{"formula": "AuIn2Sn2Sb", "sg": "R-3m", "xc": "MS-B86bl", "remark": "doubtful", "electronic DOS in a window of about ±0.4 eV centered on the Fermi energy [states/eV per atom]": 0.492}
{"formula": "Hf₃SiN", "sg": "Cmcm", "case": "(110)-oriented surface, 12.9 Å thick film", "xc": "HSE", "vacuum work function [eV]": 3.66}